SevenNet-l3i5 (machine-learned potential) run on InIr₂Mg (P4/mmm), neutral Ir-on-In antisite, 32-atom cell, from the pure elements finished: formation energy E_f = 0.81 eV
DFT (PBEsol) run on TiNbCSn (P3̄m1), neutral Nb vacancy, 32-atom cell, from the pure elements finished: formation energy E_f = 2.95 eV
SevenNet-0 (machine-learned potential) run on WTiMo2S8 (Imm2), neutral Mo vacancy, 24-atom cell, from the pure elements (remark: doubtful: it includes the strain energy of another functional's geometry) finished: formation energy E_f = 5.63 eV
hybrid DFT (HSE06) run on AlGa₄As₂Sb₃ (Cm), neutral Ga vacancy (next to 1 As and 3 Sb), 30-atom cell, from the pure elements (remark: doubtful: it includes the strain energy of another functional's geometry) finished: formation energy E_f = 3.20 eV
MACE-MPA-0 (machine-learned potential) run on CsLa2CuSe4 (Cmcm), neutral La vacancy, 32-atom cell, from the pure elements finished: formation energy E_f = 6.37 eV
DFT (PBEsol) run on SnSiO3 (R-3), neutral Li interstitial, 30-atom cell, from the pure elements finished: formation energy E_f = 0.23 eV
DFT (r2SCAN) run on Nb₄B₂SnGe (P6̄m2), neutral Sn-on-Ge antisite, 32-atom cell, from the pure elements finished: formation energy E_f = 0.88 eV
MACE-MPA-0 (machine-learned potential) run on TaRu5Al4 (P4/mmm), neutral Al-on-Ta antisite, 40-atom cell, from the pure elements finished: formation energy E_f = -0.60 eV
hybrid DFT (HSE06) run on CaSrTe₄ (P4/nbm), neutral Sr vacancy, 24-atom cell, from the pure elements (remark: doubtful: it includes the strain energy of another functional's geometry) finished: formation energy E_f = 4.85 eV
DFT (r2SCAN) run on MoMgRa₂O₆ (Fm3̄m), neutral Ra vacancy, 30-atom cell, from the pure elements finished: formation energy E_f = 9.43 eV
hybrid DFT (HSE06) run on Ca2RhPd3Ge4 (P-4m2), neutral Ca vacancy, 40-atom cell, from the pure elements (remark: doubtful: it includes the strain energy of another functional's geometry) finished: formation energy E_f = 3.22 eV
hybrid DFT (HSE06) run on K₃SiTe₃ (C2/m), neutral Te vacancy (7-fold site), 28-atom cell, from the pure elements finished: formation energy E_f = 2.20 eV
hybrid DFT (HSE06) run on Cu₂PdSc₈ (C2/m), neutral Cu vacancy, 33-atom cell, from the pure elements (remark: doubtful: it includes the strain energy of another functional's geometry) finished: formation energy E_f = 1.29 eV
PET-OMat-S (machine-learned potential) run on AlGaMn (P4₂/mmc), neutral Mn-on-Al antisite, 24-atom cell, from the pure elements finished: formation energy E_f = 1.28 eV
DFT (r2SCAN) run on SnGe₁₃ (Cm), neutral Ge vacancy (site 5 of 13), 42-atom cell, Ge-rich (remark: doubtful) finished: formation energy E_f = 2.71 eV
DFT (r2SCAN) run on PbPdTi (F4̄3m), neutral Pb-on-Pd antisite, 24-atom cell, from the pure elements finished: formation energy E_f = 4.23 eV
DFT (PBEsol) run on SnGe₁₂Si (R3m), neutral Ge vacancy (site 9 of 12), 42-atom cell, from the pure elements (remark: doubtful: it relaxed to a cell whose proportions differ from the given one's by over 8%) finished: formation energy E_f = 2.34 eV
DFT (PBEsol) run on AuPt₃ (Pmmm), neutral Pt vacancy (next to 2 Au and 10 Pt), 32-atom cell, Pt-rich finished: formation energy E_f = 0.97 eV
PET-OMat-S (machine-learned potential) run on AlIn₃P₃As (Pmm2), neutral Al vacancy, 32-atom cell, from the pure elements finished: formation energy E_f = 4.58 eV
r2SCAN+rVV10 run on Ni₇Zr₄Ge₆ (Im3̄m), neutral Zr-on-Ni antisite (4-fold site), 34-atom cell, from the pure elements finished: formation energy E_f = 2.16 eV
MACE-MPA-0 (machine-learned potential) run on Li₂SiO₃ (Cmc2₁), neutral O vacancy (4-fold site), 36-atom cell, from the pure elements finished: formation energy E_f = 5.92 eV
WC run on RuCr₂ (Fd3̄m), neutral Ru vacancy, 24-atom cell, Cr-rich (remark: doubtful: it includes the strain energy of another functional's geometry) finished: formation energy E_f = 4.17 eV
hybrid DFT (HSE06) run on SrGeF₆ (R3̄), neutral Ge vacancy, 32-atom cell, from the pure elements (remark: doubtful: it includes the strain energy of another functional's geometry) finished: formation energy E_f = 15.80 eV
r2SCAN+SOC run on AuNb₂Ti₅ (I4/mmm), neutral Ti vacancy (next to 2 Au, 4 Nb and 2 Ti), 32-atom cell, from the pure elements (remark: doubtful: it includes the strain energy of another functional's geometry) finished: formation energy E_f = 1.93 eV